Relaxed structures from a DFT study of a Si vacancy near the interface of Si2N2O on Si(001)

They can include metastable forms and reference structures, such as a clean host or a free molecule. Learned potentials proposed many of the starting structures, and made any amorphous part.

A periodic cell (H8N50O25Si160), relaxed in r2SCAN:
243
Lattice="11.5491 0 0 0 11.5491 0 -0.0578 0.2343 28.0609" pbc="T T T"
O 7.348 7.464 0.114
N 11.334 0.221 0.178
N 3.507 3.318 0.371
Si 9.505 3.894 0.742
Si 6.544 11.479 0.686
Si 1.39 0.324 0.904
Si 5.105 3.682 0.942
Si 5.888 7.617 0.885
Si 1.38 7.752 0.935
Si 9.711 0.087 1.001
Si 10.489 7.779 1.063
Si 2.082 4.007 1.154
Si 5.82 1.798 2.13
Si 5.967 9.638 2.114
Si 1.911 9.802 2.06
Si 5.594 5.688 2.215
Si 9.663 5.82 2.151
Si 9.542 2.047 2.283
Si 9.761 9.677 2.291
Si 1.686 2.071 2.431
Si 1.946 5.958 2.389
Si 3.91 9.752 3.406
Si 3.817 1.9 3.518
Si 7.658 5.807 3.473
Si 7.63 1.994 3.616
Si 7.775 9.644 3.608
Si 0.112 9.726 3.645
Si 11.537 5.697 3.673
Si 3.836 5.888 3.734
Si 11.384 2.018 3.777
Si 3.861 3.84 4.936
Si 7.712 3.934 4.926
Si -0.008 7.724 4.925
Si 7.688 7.713 4.921
Si 3.87 7.877 4.924
Si 3.829 11.586 4.932
Si 7.657 0.072 4.978
Si 11.52 0.057 5.047
Si 0.052 3.854 5.173
Si 5.784 3.968 6.286
Si 1.926 7.69 6.268
Si 9.609 7.739 6.301
Si 5.775 7.85 6.3
Si 1.93 11.553 6.347
Si 9.571 11.59 6.348
Si 5.701 0.172 6.375
Si 9.594 3.923 6.352
Si 2.072 3.684 6.493
Si 1.977 5.746 7.634
Si 5.765 5.898 7.629
Si 1.864 9.598 7.634
Si 9.617 1.987 7.668
Si 9.613 5.833 7.695
Si 9.555 9.664 7.687
Si 5.728 9.768 7.674
Si 5.709 2.165 7.771
Si 2.148 1.692 7.994
Si 0.013 1.94 9.013
Si 7.683 2.046 9.017
Si 0.036 5.772 8.986
Si 3.867 5.83 9.011
Si 7.673 5.853 9.027
Si 11.505 9.664 9.019
Si 3.771 9.752 8.995
Si 7.632 9.743 9.05
Si 3.533 0.367 10.019
Si 3.984 3.846 10.277
Si -0.002 7.7 10.317
Si 3.82 7.789 10.325
Si 7.587 0.152 10.386
Si 0.041 3.862 10.384
Si 7.727 3.929 10.42
Si 7.642 7.787 10.352
Si 11.43 11.606 10.382
Si 5.526 0.262 11.553
Si 9.608 7.734 11.631
Si 9.524 0.105 11.734
Si 1.846 0.171 11.667
Si 2.001 3.842 11.703
Si 1.916 7.754 11.678
Si 5.711 7.772 11.69
Si 5.783 3.915 11.765
Si 9.665 3.9 11.763
Si 9.591 9.66 12.942
Si 1.893 9.752 12.915
Si 5.611 9.793 12.862
Si 1.964 5.834 13.047
Si 9.589 5.865 13.049
Si 5.749 5.858 13.089
Si 1.887 1.996 13.214
Si 5.688 2.026 13.19
Si 9.643 1.987 13.169
Si 7.595 9.606 14.133
Si -0.024 5.984 14.347
Si 3.754 9.724 14.303
Si -0.015 9.845 14.252
Si 7.678 5.798 14.446
Si 7.702 1.949 14.489
Si 3.858 5.806 14.485
Si 3.778 1.996 14.673
Si 11.516 2.051 14.663
Si -0.017 8.003 15.629
Si 7.643 11.39 15.573
Si 3.766 7.821 15.683
Si 7.561 7.797 15.674
Si 0.002 4.196 15.825
Si 7.796 3.904 15.874
Si 3.786 11.458 15.888
Si 11.438 11.507 15.922
Si 3.802 4.008 16.065
Si 9.536 8.244 16.862
Si 5.833 10.708 16.881
Si 5.632 8.189 17.041
Si 1.847 7.879 17.063
Si 9.359 11.135 17.145
Si 5.888 3.677 17.217
Si 1.821 11.116 17.247
Si 9.726 4.433 17.284
Si 1.795 4.65 17.311
O 9.278 1.019 17.989
N 1.688 6.313 18.011
N 1.901 9.454 17.97
N 9.098 9.604 18.029
N 6.084 2.202 18.256
H 10.059 3.371 18.257
Si 9.761 6.599 18.426
O 5.31 7.274 18.411
O 1.49 3.515 18.48
N 1.927 0.668 18.596
N 6.301 4.703 18.614
Si 6.152 0.503 18.718
N 8.255 7.169 19.064
Si 1.723 2.215 19.411
Si 5.493 5.987 19.411
Si 8.847 1.466 19.477
Si 6.64 3.275 19.498
Si 8.297 8.861 19.461
N 11.016 7.057 19.611
N 4.855 11.22 19.6
Si 3.312 0.35 19.704
Si 1.112 6.561 19.666
Si 1.654 9.46 19.677
N 7.498 0.482 19.868
H 7.914 6.684 19.89
O 6.812 9.392 19.919
N 3.368 2.059 19.956
N 8.239 3.024 19.963
N 4.099 5.146 19.989
O 0.077 9.66 20.026
N 2.105 7.914 20.331
O 10.122 1.174 20.436
N 2.516 10.635 20.601
Si 4.112 3.42 20.656
Si 10.841 8.402 20.708
Si 5.509 10.015 20.742
O 5.706 3.131 20.837
N 1.329 5.322 20.777
O 6.265 6.481 20.818
N 0.803 2.495 20.931
N 9.223 8.795 20.929
Si 2.991 5.48 21.238
N 4.726 8.592 21.429
Si 7.494 0.338 21.586
Si 10.844 2.068 21.587
Si 8.43 3.269 21.682
O 10.042 3.497 21.786
Si 1.332 3.909 21.782
Si 3.073 8.131 21.804
N 3.049 3.884 21.869
N 6.027 11.136 21.985
H 7.689 4.441 22.127
Si 5.907 7.451 22.103
O -0.036 8.178 22.177
Si 2.418 10.78 22.276
N 8.713 10.979 22.336
N 8.036 1.772 22.486
N 3.052 6.584 22.517
Si 8.685 9.295 22.476
N 7.17 8.473 22.741
O 3.612 11.727 22.72
O 1.071 11.425 22.841
N 2.586 9.259 22.984
Si 5.133 0.322 23.218
N 10.75 1.423 23.212
Si 9.135 0.717 23.41
N 5.167 2.035 23.381
H 6.047 2.532 23.419
N 0.802 4.261 23.439
N 5.38 6.387 23.467
H 6.793 8.801 23.633
Si 11.096 8.068 23.744
Si 0.81 1.084 23.892
O 7.943 6.057 23.874
N 10.527 6.494 23.947
N 9.733 9.125 23.913
N 2.198 2.123 23.962
Si 3.771 5.975 23.993
Si 3.874 2.604 24.304
N 3.494 4.313 24.44
Si 11.312 5.096 24.432
Si 6.522 5.969 24.621
Si 2.195 9.356 24.644
Si 1.888 3.676 24.672
Si 9.204 5.938 24.835
N 0.878 8.212 24.844
N 5.407 11.354 24.816
H 1.784 10.694 24.948
N 8.523 11.565 24.91
N 9.868 4.347 25.029
H 5.233 10.405 25.12
O 6.547 4.472 25.247
Si 9.209 10.031 25.284
N 3.205 6.782 25.417
O 0.563 0.713 25.454
O 3.452 9.292 25.746
O 6.431 7.121 25.779
N 0.666 5.529 25.883
Si 1.506 6.982 25.884
N 4.129 2.071 25.973
Si 5.42 0.969 26.076
O 8.086 9.187 26.122
N 6.866 1.951 26.151
N 9.796 1.734 26.336
N 1.637 3.239 26.342
O 8.911 6.679 26.253
O 10.416 10.485 26.289
Si 8.26 0.976 26.379
Si 9.762 3.429 26.461
Si 10.98 0.472 26.553
Si 6.878 3.618 26.615
Si 7.697 7.702 26.617
Si 3.547 7.94 26.662
Si 2.944 2.426 27.151
Si 0.801 4.416 27.269
N 8.373 3.875 27.386
N 1.983 7.667 27.405
O 5.454 11.653 27.467
O 5.785 4.223 27.6
N 10.792 3.976 27.71
H 10.016 8.114 27.71
O 2.408 1.006 27.793
O 4.709 8.012 27.751
N 8.148 0.284 28.019

A periodic cell (H8N50O25Si160, net moment 2 μB), relaxed in r2SCAN:
243
Lattice="11.5491 0 0 0 11.5491 0 -0.0578 0.2343 28.0609" pbc="T T T"
O 7.357 7.45 0.109
N 11.342 0.213 0.174
N 3.514 3.309 0.369
Si 9.514 3.885 0.738
Si 6.552 11.466 0.68
Si 1.398 0.311 0.898
Si 5.112 3.675 0.935
Si 5.895 7.603 0.876
Si 1.391 7.736 0.927
Si 9.72 0.074 0.996
Si 10.511 7.758 1.039
Si 2.088 3.996 1.151
Si 1.92 9.783 2.047
Si 5.833 1.787 2.118
Si 9.672 5.812 2.141
Si 5.98 9.62 2.103
Si 5.603 5.677 2.209
Si 9.558 2.037 2.272
Si 9.79 9.648 2.267
Si 1.694 2.058 2.425
Si 1.953 5.946 2.385
Si 3.916 9.724 3.388
Si 3.828 1.882 3.502
Si 7.669 5.782 3.465
Si 7.647 1.967 3.6
Si 7.812 9.586 3.567
Si 0.128 9.72 3.642
Si -0.008 5.697 3.667
Si 3.845 5.875 3.724
Si 11.395 2.01 3.773
Si 3.863 3.825 4.916
Si 7.714 3.908 4.915
Si -0.002 7.721 4.925
Si 7.691 7.679 4.92
Si 3.875 7.858 4.922
Si 3.848 11.557 4.897
Si 7.735 11.552 4.901
Si 0.008 0.055 5.051
Si 0.043 3.855 5.16
Si 5.791 11.578 6.238
Si 5.778 3.911 6.269
Si 1.929 7.707 6.271
Si 9.612 7.726 6.301
Si 5.773 7.781 6.307
Si 9.603 11.577 6.342
Si 9.592 3.91 6.351
Si 1.976 11.576 6.356
Si 2.068 3.719 6.466
Si 5.853 1.964 7.559
Si 1.956 5.763 7.635
Si 5.739 5.824 7.647
Si 1.88 9.618 7.638
Si 9.638 1.977 7.672
Si 9.598 5.823 7.696
Si 5.747 9.712 7.659
Si 9.568 9.657 7.685
Si 2.179 1.766 7.969
Si 0.046 1.963 9.023
Si 7.69 2.007 9.008
Si 0.016 5.781 8.993
Si 3.827 5.832 9.028
Si 7.654 5.835 9.028
Si 7.641 9.724 9.045
Si 11.515 9.675 9.02
Si 3.792 9.78 8.99
Si 3.607 0.395 10.043
Si -0.009 7.714 10.322
Si 3.811 7.807 10.321
Si 7.604 0.131 10.388
Si -0.013 3.883 10.405
Si 7.651 3.906 10.406
Si 7.631 7.774 10.353
Si 11.453 11.623 10.38
Si 3.779 3.965 10.469
Si 5.56 0.262 11.581
Si 9.596 7.738 11.633
Si 9.541 0.11 11.732
Si 1.87 0.219 11.661
Si 1.905 7.786 11.685
Si 5.699 7.772 11.693
Si 1.867 3.932 11.835
Si 5.716 3.914 11.778
Si 9.596 3.899 11.759
Si 9.589 9.667 12.943
Si 1.895 9.791 12.91
Si 5.612 9.788 12.874
Si 1.9 5.911 13.122
Si 5.724 5.859 13.1
Si 9.556 5.871 13.052
Si 1.856 2.017 13.249
Si 5.672 2.035 13.211
Si 9.624 1.992 13.173
Si 7.595 9.615 14.14
Si 3.748 9.739 14.308
Si -0.018 9.865 14.251
Si 11.468 6.023 14.389
Si 7.689 1.959 14.5
Si 3.836 5.826 14.503
Si 7.653 5.812 14.456
Si 3.76 2.009 14.69
Si 11.489 2.058 14.682
Si 11.509 8.036 15.65
Si 7.631 11.399 15.58
Si 3.758 7.839 15.695
Si 7.555 7.809 15.684
Si -0.016 4.21 15.837
Si 7.787 3.916 15.881
Si 3.776 11.468 15.897
Si 11.42 11.516 15.932
Si 3.791 4.022 16.077
Si 9.524 8.265 16.874
Si 5.823 10.718 16.888
Si 5.625 8.204 17.048
Si 1.836 7.889 17.068
Si 5.881 3.685 17.223
Si 9.347 11.146 17.152
Si 9.713 4.442 17.296
Si 1.783 4.659 17.315
Si 1.809 11.123 17.252
O 9.271 1.033 17.992
N 1.678 6.322 18.014
N 1.891 9.463 17.976
N 9.084 9.618 18.041
N 6.079 2.211 18.262
H 10.043 3.382 18.272
Si 9.754 6.609 18.428
O 5.305 7.282 18.414
O 1.48 3.522 18.483
N 1.917 0.673 18.601
N 6.3 4.71 18.618
Si 6.146 0.512 18.725
N 8.247 7.177 19.066
Si 1.716 2.221 19.412
Si 5.489 5.995 19.412
Si 8.842 1.474 19.482
Si 6.636 3.283 19.503
Si 8.289 8.868 19.467
N 11.009 7.062 19.615
N 4.849 11.228 19.606
Si 3.305 0.356 19.707
Si 1.105 6.567 19.669
Si 1.647 9.466 19.682
N 7.494 0.488 19.871
H 7.908 6.689 19.891
O 6.804 9.398 19.923
N 3.363 2.066 19.953
N 8.234 3.03 19.971
N 4.095 5.152 19.986
O 0.069 9.666 20.032
N 2.099 7.92 20.334
O 10.117 1.179 20.438
N 2.511 10.64 20.604
Si 4.108 3.426 20.653
Si 10.835 8.406 20.712
Si 5.503 10.02 20.745
O 5.7 3.138 20.84
N 1.323 5.327 20.778
O 6.263 6.486 20.819
N 0.799 2.499 20.932
N 9.216 8.794 20.934
Si 2.986 5.484 21.235
N 4.722 8.596 21.431
Si 7.493 0.339 21.589
Si 10.84 2.073 21.59
Si 8.425 3.271 21.688
O 10.038 3.501 21.792
Si 1.329 3.912 21.781
Si 3.07 8.133 21.805
N 3.046 3.889 21.866
N 6.026 11.136 21.986
H 7.682 4.44 22.135
Si 5.904 7.454 22.104
O -0.038 8.18 22.178
Si 2.416 10.78 22.28
N 8.713 10.979 22.337
N 8.035 1.772 22.49
N 3.051 6.585 22.515
Si 8.681 9.295 22.48
N 7.165 8.476 22.745
O 3.611 11.725 22.724
O 1.069 11.424 22.844
N 2.582 9.259 22.986
Si 5.133 0.321 23.22
N 10.749 1.425 23.214
Si 9.135 0.716 23.412
N 5.169 2.033 23.381
H 6.047 2.532 23.414
N 0.804 4.259 23.437
N 5.381 6.383 23.463
H 6.787 8.806 23.635
Si 11.096 8.066 23.744
Si 0.81 1.086 23.891
O 7.945 6.058 23.866
N 10.53 6.49 23.944
N 9.732 9.121 23.914
N 2.201 2.122 23.96
Si 3.774 5.971 23.988
Si 3.876 2.601 24.303
N 3.497 4.31 24.438
Si 11.314 5.093 24.43
Si 6.525 5.966 24.615
Si 2.195 9.354 24.646
Si 1.891 3.676 24.671
Si 9.206 5.933 24.827
N 0.879 8.208 24.845
N 5.41 11.35 24.816
N 8.525 11.561 24.911
N 9.87 4.343 25.024
H 1.783 10.691 24.954
H 5.231 10.402 25.119
O 6.557 4.469 25.242
Si 9.211 10.028 25.285
N 3.209 6.779 25.409
O 0.567 0.713 25.453
O 3.455 9.288 25.745
O 6.434 7.118 25.772
N 0.674 5.521 25.878
Si 1.512 6.975 25.878
N 4.134 2.066 25.971
Si 5.425 0.964 26.075
O 8.091 9.183 26.126
N 6.87 1.947 26.152
O 8.913 6.672 26.246
N 9.8 1.73 26.335
N 1.643 3.233 26.34
O 10.422 10.481 26.285
Si 8.264 0.972 26.379
Si 10.985 0.469 26.549
Si 9.766 3.425 26.456
Si 6.883 3.615 26.611
Si 7.701 7.696 26.611
Si 3.554 7.932 26.656
Si 2.949 2.419 27.148
Si 0.807 4.41 27.266
N 8.377 3.87 27.384
N 1.993 7.654 27.399
O 5.46 11.644 27.463
O 5.788 4.222 27.592
N 10.798 3.972 27.703
O 4.717 7.999 27.743
H 10.037 8.1 27.688
O 2.415 0.997 27.789
N 8.155 0.274 28.016

A periodic cell (H8N50O25Si160, charge -4), relaxed in r2SCAN:
243
Lattice="11.5491 0 0 0 11.5491 0 -0.0578 0.2343 28.0609" pbc="T T T"
O 7.339 7.464 0.103
N 11.325 0.231 0.175
N 3.496 3.331 0.359
Si 6.529 11.483 0.705
Si 9.49 3.905 0.758
Si 1.385 0.323 0.926
Si 5.878 7.622 0.899
Si 1.357 7.755 0.947
Si 9.699 0.095 1.018
Si 5.096 3.69 0.954
Si 10.474 7.794 1.036
Si 2.071 4.003 1.177
Si 5.797 1.799 2.135
Si 9.631 5.852 2.128
Si 5.948 9.641 2.122
Si 1.897 9.799 2.072
Si 5.556 5.701 2.226
Si 9.535 2.059 2.283
Si 9.77 9.676 2.294
Si 1.914 5.963 2.401
Si 1.665 2.067 2.454
Si 3.886 9.78 3.427
Si 3.8 1.912 3.549
Si 7.633 5.801 3.472
Si 7.619 1.988 3.608
Si 7.781 9.627 3.591
Si 11.484 5.727 3.67
Si 0.103 9.777 3.678
Si 11.359 2.049 3.803
Si 3.801 5.88 3.758
Si 7.662 3.929 4.933
Si 7.676 7.703 4.929
Si 0.004 7.76 4.937
Si 3.834 7.887 4.931
Si 7.693 11.587 4.946
Si 3.721 0.049 4.973
Si 3.715 3.843 4.985
Si 0.062 0.103 5.106
Si 0.044 3.918 5.164
Si 5.721 0.091 6.257
Si 9.604 0.083 6.339
Si 5.708 3.898 6.256
Si 9.569 3.902 6.334
Si 9.608 7.749 6.306
Si 1.919 7.777 6.334
Si 5.75 7.799 6.308
Si 1.944 0.469 6.542
Si 1.925 3.433 6.596
Si 1.928 5.684 7.52
Si 5.707 5.821 7.631
Si 1.901 9.827 7.563
Si 5.645 2.004 7.671
Si 9.659 2.001 7.731
Si 9.595 5.821 7.68
Si 5.74 9.74 7.653
Si 9.591 9.696 7.675
Si 0.301 2.021 8.731
Si 3.46 2.036 8.7
Si 7.638 2.007 8.95
Si 0.038 5.778 8.956
Si 3.773 5.786 8.99
Si 7.641 5.825 9.003
Si 0.017 9.733 8.992
Si 7.654 9.733 9.029
Si 3.791 9.758 8.997
Si 3.817 0.251 10.245
Si -0.011 0.204 10.252
Si 0.002 3.812 10.293
Si 3.799 3.8 10.308
Si 0.009 7.732 10.264
Si 3.809 7.758 10.271
Si 7.639 7.767 10.328
Si 7.653 0.141 10.382
Si 7.653 3.884 10.386
Si 1.91 0.18 11.643
Si 9.621 7.736 11.598
Si 5.684 0.141 11.705
Si 9.642 0.116 11.658
Si 1.891 3.899 11.735
Si 5.694 3.88 11.728
Si 9.637 3.891 11.697
Si 5.7 7.73 11.668
Si 1.913 7.767 11.657
Si 5.686 9.693 12.94
Si 9.619 9.674 12.902
Si 1.901 9.768 12.9
Si 9.574 5.852 13.01
Si 9.654 1.985 13.127
Si 5.739 5.808 13.069
Si 1.916 5.862 13.062
Si 1.885 2.004 13.199
Si 5.716 2.015 13.206
Si 7.658 9.544 14.166
Si -0.003 9.829 14.239
Si 11.491 5.992 14.349
Si 3.763 9.704 14.302
Si 7.672 5.783 14.429
Si 7.731 1.942 14.482
Si 3.843 5.807 14.47
Si -0.031 2.042 14.644
Si 3.78 1.991 14.662
Si -0.025 8 15.634
Si 7.657 11.372 15.561
Si 3.775 7.809 15.692
Si 7.593 7.751 15.702
Si 0 4.191 15.817
Si 7.816 3.891 15.867
Si 3.792 11.453 15.879
Si 11.434 11.498 15.909
Si 3.804 4.007 16.055
Si 9.552 8.231 16.881
Si 5.843 10.697 16.863
Si 5.649 8.176 17.039
Si 1.85 7.871 17.053
Si 9.362 11.122 17.137
Si 5.894 3.677 17.196
Si 1.822 11.112 17.229
Si 9.735 4.427 17.29
Si 1.796 4.643 17.297
O 9.282 1.008 17.996
N 1.685 6.305 18.021
N 1.9 9.451 17.974
N 9.095 9.597 18.052
N 6.079 2.195 18.256
H 10.062 3.375 18.28
Si 9.765 6.59 18.434
O 5.309 7.273 18.431
O 1.491 3.515 18.489
N 1.927 0.664 18.597
N 6.301 4.695 18.618
Si 6.151 0.491 18.699
N 8.262 7.156 19.095
Si 1.723 2.211 19.405
Si 5.498 5.982 19.41
Si 8.841 1.458 19.472
Si 6.632 3.265 19.489
Si 8.299 8.854 19.465
N 11.018 7.05 19.637
N 4.854 11.217 19.603
Si 3.31 0.345 19.697
Si 1.112 6.555 19.663
Si 1.655 9.456 19.671
N 7.491 0.478 19.87
H 7.932 6.675 19.926
N 3.365 2.053 19.965
N 8.23 3.014 19.965
N 4.104 5.141 19.999
O 6.816 9.385 19.95
O 0.08 9.659 20.04
N 2.105 7.912 20.336
O 10.113 1.173 20.442
N 2.516 10.631 20.603
Si 4.111 3.417 20.657
Si 10.843 8.399 20.716
Si 5.506 10.018 20.745
O 5.704 3.123 20.837
N 1.331 5.319 20.782
O 6.259 6.476 20.83
N 0.799 2.494 20.932
N 9.226 8.795 20.94
Si 2.99 5.476 21.24
N 4.723 8.596 21.439
Si 7.486 0.339 21.585
Si 10.838 2.07 21.588
Si 8.419 3.262 21.676
O 10.03 3.497 21.784
Si 1.333 3.904 21.785
Si 3.068 8.132 21.805
N 3.05 3.881 21.872
N 6.019 11.141 21.99
H 7.681 4.437 22.119
Si 5.903 7.451 22.107
O -0.033 8.185 22.187
Si 2.41 10.78 22.276
N 8.706 10.982 22.336
N 8.025 1.772 22.489
N 3.051 6.584 22.517
Si 8.682 9.297 22.479
O 3.603 11.727 22.722
N 7.172 8.464 22.752
O 1.066 11.434 22.839
N 2.575 9.259 22.985
Si 5.123 0.33 23.223
N 10.741 1.424 23.21
Si 9.123 0.718 23.417
N 5.146 2.043 23.38
H 6.027 2.534 23.449
N 0.795 4.26 23.432
N 5.375 6.385 23.467
Si 11.089 8.068 23.75
H 6.832 8.736 23.675
Si 0.801 1.09 23.897
O 7.936 6.042 23.864
N 10.518 6.494 23.939
N 9.729 9.129 23.913
N 2.183 2.133 23.962
Si 3.766 5.978 23.999
Si 3.855 2.605 24.319
N 3.48 4.318 24.444
Si 11.308 5.097 24.429
Si 6.517 5.962 24.62
Si 2.183 9.351 24.648
Si 1.871 3.689 24.692
Si 9.198 5.931 24.828
N 0.87 8.205 24.845
N 5.396 11.362 24.816
H 1.757 10.687 24.94
N 8.507 11.568 24.907
N 9.865 4.347 25.018
H 5.239 10.41 25.118
O 6.529 4.466 25.237
Si 9.2 10.04 25.287
N 3.205 6.797 25.407
O 0.551 0.711 25.451
O 3.439 9.3 25.741
O 6.437 7.123 25.762
N 0.684 5.513 25.861
Si 1.508 6.976 25.89
N 4.112 2.068 25.976
Si 5.41 0.971 26.089
N 6.853 1.954 26.137
O 8.072 9.185 26.101
O 8.907 6.683 26.236
N 9.786 1.74 26.312
N 1.62 3.231 26.347
O 10.414 10.493 26.271
Si 8.249 0.982 26.392
Si 9.749 3.435 26.462
Si 10.972 0.483 26.565
Si 6.863 3.619 26.62
Si 7.695 7.703 26.621
Si 3.538 7.95 26.672
Si 2.931 2.428 27.173
Si 0.795 4.411 27.291
N 8.359 3.883 27.367
N 1.978 7.665 27.4
O 5.45 11.645 27.46
O 5.762 4.226 27.587
N 10.773 3.994 27.696
O 4.723 8.025 27.723
H 10.014 8.177 27.679
O 2.395 1.001 27.789
N 8.139 0.287 28.006

A periodic cell (H8N50O25Si160, charge -4), relaxed in r2SCAN:
243
Lattice="11.5491 0 0 0 11.5491 0 -0.0578 0.2343 28.0609" pbc="T T T"
O 7.346 7.49 0.107
N 11.331 0.241 0.175
N 3.503 3.343 0.362
Si 6.535 11.496 0.703
Si 9.497 3.917 0.755
Si 1.388 0.335 0.918
Si 5.884 7.642 0.892
Si 1.367 7.772 0.934
Si 9.703 0.101 1.011
Si 5.103 3.704 0.951
Si 10.486 7.807 1.015
Si 2.078 4.024 1.168
Si 5.817 1.819 2.135
Si 9.625 5.875 2.112
Si 5.962 9.655 2.128
Si 1.903 9.814 2.067
Si 5.582 5.719 2.212
Si 9.529 2.065 2.278
Si 9.761 9.678 2.273
Si 1.675 2.085 2.44
Si 1.926 5.985 2.392
Si 3.898 9.772 3.422
Si 3.811 1.936 3.527
Si 7.644 5.823 3.483
Si 7.628 1.998 3.626
Si 11.478 5.783 3.637
Si 7.794 9.627 3.6
Si 0.092 9.761 3.648
Si 3.827 5.936 3.728
Si 11.365 2.054 3.776
Si 3.83 0.061 4.932
Si 3.835 3.895 4.925
Si 7.657 3.947 4.94
Si 7.673 7.716 4.955
Si -0.005 7.778 4.958
Si 3.868 7.906 4.957
Si 7.687 11.588 4.951
Si 11.528 0.09 5.056
Si 11.492 3.955 5.094
Si 5.753 0.105 6.316
Si 1.935 3.903 6.341
Si 5.742 3.945 6.316
Si 9.606 7.746 6.334
Si 1.929 7.771 6.325
Si 1.937 0.121 6.365
Si 9.579 0.065 6.367
Si 9.543 3.944 6.368
Si 5.763 7.789 6.357
Si 5.664 2.037 7.712
Si 9.585 2.01 7.715
Si 2.041 5.832 7.7
Si 5.644 5.841 7.723
Si 9.591 5.839 7.743
Si 1.922 9.712 7.68
Si 5.737 9.738 7.69
Si 9.577 9.685 7.713
Si 2.043 2.028 7.766
Si 0.021 2.042 9.01
Si 7.631 2.05 9.032
Si 0.049 5.777 9.001
Si 7.619 5.803 9.046
Si -0.007 9.699 9.04
Si 3.826 9.733 9.091
Si 7.646 9.727 9.074
Si 3.83 5.484 9.231
Si 3.872 2.433 9.267
Si 3.824 7.65 10.245
Si 3.842 0.268 10.291
Si 0.022 7.714 10.329
Si 0.002 0.12 10.368
Si 7.645 0.143 10.412
Si 7.625 7.752 10.364
Si 0.098 3.904 10.475
Si 7.549 3.906 10.496
Si 5.353 3.868 11.529
Si 2.224 3.874 11.617
Si 9.612 7.723 11.627
Si 9.616 0.122 11.717
Si 1.952 0.198 11.713
Si 9.612 3.898 11.707
Si 1.959 7.731 11.681
Si 5.68 7.689 11.695
Si 5.693 0.161 11.762
Si 1.917 9.746 12.911
Si 5.686 9.675 12.939
Si 9.626 9.661 12.931
Si 5.727 5.699 13.015
Si 1.939 5.78 13.032
Si 9.577 5.841 13.043
Si 9.658 2.009 13.162
Si 1.896 2.084 13.196
Si 5.704 2.12 13.162
Si 7.655 9.55 14.177
Si -0.024 5.981 14.336
Si 3.774 9.701 14.318
Si 0.013 9.824 14.256
Si 7.643 5.769 14.413
Si 7.702 1.956 14.473
Si 3.856 5.798 14.455
Si -0.005 2.04 14.651
Si 3.792 1.995 14.65
Si -0.024 7.983 15.635
Si 7.66 11.386 15.564
Si 7.602 7.739 15.695
Si 3.778 7.792 15.688
Si 0.009 4.188 15.816
Si 7.82 3.894 15.867
Si 3.797 11.464 15.88
Si 11.432 11.501 15.918
Si 3.809 4.006 16.049
Si 9.554 8.241 16.88
Si 5.847 10.696 16.862
Si 1.855 7.87 17.048
Si 5.651 8.177 17.026
Si 9.366 11.113 17.139
Si 5.897 3.682 17.191
Si 1.826 11.113 17.223
Si 9.744 4.428 17.287
Si 1.807 4.641 17.292
O 9.289 1.004 18
N 1.694 6.305 18.023
N 1.905 9.452 17.976
N 9.09 9.598 18.068
N 6.083 2.197 18.26
H 10.069 3.384 18.29
Si 9.766 6.593 18.426
O 5.325 7.283 18.433
O 1.497 3.523 18.499
N 1.933 0.666 18.598
N 6.305 4.698 18.622
Si 6.157 0.493 18.693
N 8.267 7.151 19.106
Si 1.728 2.213 19.401
Si 5.507 5.989 19.406
Si 8.845 1.46 19.47
Si 6.633 3.268 19.489
Si 8.301 8.85 19.468
N 11.023 7.056 19.635
N 4.86 11.222 19.607
Si 3.316 0.35 19.692
Si 1.115 6.559 19.655
Si 1.66 9.46 19.668
N 7.495 0.481 19.874
H 7.952 6.666 19.94
N 3.367 2.057 19.973
N 8.232 3.016 19.969
N 4.11 5.15 20.002
O 6.821 9.383 19.964
O 0.089 9.667 20.053
N 2.11 7.916 20.339
O 10.112 1.178 20.452
N 2.524 10.636 20.604
Si 4.114 3.425 20.653
Si 10.849 8.401 20.713
Si 5.508 10.024 20.742
O 5.706 3.129 20.842
N 1.333 5.329 20.786
O 6.26 6.481 20.836
N 0.803 2.499 20.938
N 9.232 8.793 20.947
Si 2.994 5.485 21.238
N 4.725 8.605 21.446
Si 7.489 0.343 21.583
Si 10.841 2.079 21.587
Si 8.421 3.267 21.674
O 10.032 3.503 21.794
Si 1.337 3.914 21.778
Si 3.07 8.137 21.802
N 3.054 3.889 21.874
N 6.023 11.143 21.995
H 7.684 4.44 22.124
Si 5.906 7.462 22.104
O -0.028 8.185 22.189
Si 2.415 10.784 22.273
N 8.707 10.986 22.342
N 8.027 1.778 22.494
N 3.053 6.59 22.52
Si 8.685 9.3 22.478
O 3.605 11.722 22.748
N 7.174 8.472 22.759
O 1.071 11.436 22.842
N 2.574 9.264 22.985
Si 5.13 0.329 23.225
N 10.745 1.431 23.214
Si 9.127 0.726 23.412
N 5.158 2.042 23.387
H 6.035 2.542 23.409
N 0.802 4.27 23.439
N 5.38 6.394 23.472
Si 11.095 8.076 23.747
H 6.813 8.775 23.664
Si 0.804 1.095 23.892
O 7.943 6.055 23.873
N 10.524 6.502 23.948
N 9.735 9.136 23.917
N 2.192 2.133 23.966
Si 3.771 5.983 23.994
Si 3.866 2.612 24.311
N 3.49 4.323 24.446
Si 11.315 5.106 24.435
Si 6.521 5.973 24.621
Si 2.187 9.361 24.642
Si 1.882 3.688 24.681
Si 9.204 5.942 24.835
N 0.874 8.216 24.849
N 5.408 11.367 24.824
H 1.762 10.694 24.949
N 8.516 11.577 24.911
N 9.871 4.356 25.028
H 5.227 10.419 25.129
O 6.54 4.477 25.242
Si 9.207 10.047 25.284
N 3.209 6.797 25.412
O 0.557 0.723 25.453
O 3.45 9.306 25.733
O 6.438 7.127 25.774
N 0.674 5.535 25.879
Si 1.512 6.989 25.889
N 4.12 2.08 25.976
Si 5.415 0.982 26.086
N 6.86 1.964 26.144
O 8.079 9.196 26.106
O 8.91 6.689 26.247
N 9.79 1.748 26.324
N 1.628 3.247 26.344
O 10.417 10.501 26.279
Si 8.254 0.989 26.387
Si 9.757 3.442 26.466
Si 10.977 0.49 26.56
Si 6.872 3.628 26.619
Si 7.699 7.715 26.619
Si 3.548 7.957 26.662
Si 2.939 2.443 27.165
Si 0.798 4.426 27.283
N 8.366 3.891 27.375
N 1.99 7.682 27.398
O 5.449 11.664 27.468
O 5.773 4.236 27.591
N 10.783 3.995 27.705
O 4.724 8.042 27.726
H 10.028 8.181 27.659
O 2.401 1.019 27.791
N 8.14 0.297 28.01
